First-principles data

K$_{2}$NaUBr$_{8}$ [P2/m] was studied in r2SCAN+U, where its distance between the nearest uranium and bromine atoms equals 2.69 Å, its distance between the nearest sodium and bromine atoms equals 2.71 Å and its distance between the nearest potassium and bromine atoms equals 3.11 Å. Within r2SCAN, Y3NiAlS7 [P63] is found to have a mean combined spin moment of each Ni atom and the polarization it induces of 1.91 μB. Fr$_{2}$TiF$_{5}$ [Pmmm] was studied in r2SCAN+U, where its total magnetic moment per atom equals 0.00 μ_B/atom. C$_{14}$H$_{18}$O$_{10}$S$_{2}$ [P-1] was studied in r2SCAN+rVV10, where its energy above hull (E$_{hull}$) equals 185 meV/atom, its atomization energy per atom equals 4.71 eV atom⁻¹ and its density ρ equals 1.58 g/cc. Within r2SCAN with spin–orbit coupling, Ta$_{3}$Fe [P4/mmm] is found to have a MAE density of 3.28 MJ/m³ and a magnetic anisotropy energy (MAE) of 1.3 meV per magnetic atom. C22H18N4O4 [P-1] was studied in r2SCAN+rVV10, where its dE_g/dP equals 37.5 meV/GPa, its calculated ∂E$_{g}$/∂(ln V) equals -0.60 eV, its calculated dE_g^dir/d ln V equals -0.73 eV and its K equals 15.9 GPa. Zr$_{2}$CAs [P6$_{3}$/mmc] was studied in r2SCAN, where its ħω_p equals 4.19 eV, its RMS Fermi velocity equals 4.58 ×10⁵ m/s, its product of electrical resistivity ρ and carrier mean free path λ equals 13.5 ×10⁻¹⁶ Ω m², its ħω_p,min equals 2.48 eV, its Drude plasma energy (maximum over directions) equals 4.82 eV and its product of resistivity and electron mean free path along the most favourable axis equals 10.2 ×10⁻¹⁶ Ω m². Ba3CaF8 [I4/mmm] was studied in HSE06, where its calculated E$_{g}$ equals 8.51 eV. Within r2SCAN, ZnSO4 [Cmcm] is found to have an elastic stiffness C44 of 40.4 GPa, an elastic stiffness C55 of 44.8 GPa and an elastic stiffness C66 of 43.9 GPa. Nb$_{3}$NiAl$_{3}$Ge$_{2}$ [P-62m] was studied in r2SCAN, where its reflectivity at 450 nm equals 52 %, its reflectivity at 550 nm equals 49 %, its reflectivity at 633 nm equals 51 % and its reflectivity at 650 nm equals 55 %. MgIr$_{2}$Ga [P4/mmm] was studied in r2SCAN, where its magnitude of C$_{Q}$(Ga) equals 7.09 MHz and its highest zero-field quadrupole resonance frequency of the Ga nuclei equals 3.55 MHz. Within r2SCAN+U, Na$_{3}$Mg$_{2}$WO$_{6}$ [C2/m] is found to have a total magnetic moment per atom of 0.00 μ_B/atom. Rb$_{2}$LiNiF$_{6}$ [I4/mmm] was studied in r2SCAN+U, where its cell volume per atom equals 13.5 Å³ per atom. Within r2SCAN, Cd$_{3}$UO$_{6}$ [R-3] is found to have an electron DOS mass m$_{de}$ of 39 mₑ, an effective density of states at the conduction band edge at 300 K of 6.2e+21 cm⁻³, a ΔE to next CB of 0.12 eV, a hole mass of 4.7 mₑ, a hole DOS effective mass of 14 mₑ and a 300 K effective density of valence-band states N$_{V}$ of 1.3e+21 cm⁻³. Within r2SCAN, EuPd$_{3}$ [Pm-3m] is found to have a reflectivity at 450 nm of 38 %, a reflectivity at 550 nm of 41 %, a reflectivity at 633 nm of 47 % and a reflectivity at 650 nm of 48 %. C$_{14}$H$_{10}$O$_{4}$ [P2/c] was studied in r2SCAN+rVV10 shifted to the HSE06 gap, where its zero-frequency electronic refractive index equals 1.84, its high-frequency relative permittivity equals 3.37, its index of refraction at 589 nm equals 1.90, its birefringence Δn at long wavelengths equals 0.418, its birefringence at a wavelength of 589 nm equals 0.480 and its Abbe number equals 17.